With RPBE, we obtain for the (001) surface of Ti3Tc2Tl (P4/mmm) an adsorption energy of atomic chlorine at the GGA-RPBE level of -2.16 eV, a RPBE adsorption energy of OH of -1.55 eV and an energy of adsorption of Cl minus that of OH using the Hammer–Hansen–Nørskov revised PBE (RPBE) functional of -0.601 eV.
With RPBE, we obtain for a (111)-oriented surface of CoOsAl2 (P4/mmm) an adsorption energy of atomic chlorine at the GGA-RPBE level of -1.014 eV.
Calculations on La2Zn17 (R-3m) with RPBE yield an adsorption energy of atomic chlorine at the GGA-RPBE level of -1.69 eV.
Calculations on a (11-20)-oriented surface of Ti3Co4Ga (R-3m) (slab: large) with RPBE yield an adsorption energy of atomic chlorine at the GGA-RPBE level of -1.99 eV, a RPBE adsorption energy of OH of -1.48 eV and an energy of adsorption of Cl minus that of OH using the Hammer–Hansen–Nørskov revised PBE (RPBE) functional of -0.513 eV.
With RPBE, we obtain for a (11-20)-oriented surface of Ti3NbAl2 (P-3m1) an adsorption energy of atomic chlorine at the GGA-RPBE level of -2.382 eV.
With RPBE, we obtain for a (01-18)-oriented surface of Mg3Ag4Ga (R-3m) an adsorption energy of atomic chlorine at the GGA-RPBE level of -1.472 eV.
Calculations on a (100)-oriented surface of ordered TiGa0.5Al0.5 (P4/mmm) (slab: large) with RPBE yield an adsorption energy of atomic chlorine at the GGA-RPBE level of -1.541 eV.
Calculations on Zr2Si (I4/mcm) with RPBE (remark: −2.63 eV and −2.46 eV on other faces) yield an adsorption energy of atomic chlorine at the GGA-RPBE level of -2.22 eV.
Calculations on a (11-20)-oriented surface of BaMg6Zn4 (P-6m2) (slab: large) with RPBE yield an adsorption energy of atomic chlorine at the GGA-RPBE level of -2.45 eV, a RPBE adsorption energy of OH of -1.84 eV and an energy of adsorption of Cl minus that of OH using the Hammer–Hansen–Nørskov revised PBE (RPBE) functional of -0.605 eV.
Calculations on the (101) surface of Cu6ZnAl3 (P21/m) with RPBE yield an adsorption energy of atomic chlorine at the GGA-RPBE level of -0.508 eV.
Calculations on a (010)-oriented surface of AlGe (Pbca) (slab: large) with RPBE yield an adsorption energy of atomic chlorine at the GGA-RPBE level of -0.96 eV, a RPBE adsorption energy of OH of -0.54 eV and an energy of adsorption of Cl minus that of OH using the Hammer–Hansen–Nørskov revised PBE (RPBE) functional of -0.428 eV.
With RPBE, we obtain for a (110)-oriented surface of Heusler Co2MnSi (Fm-3m) (slab: large) an adsorption energy of atomic chlorine at the GGA-RPBE level of -1.472 eV.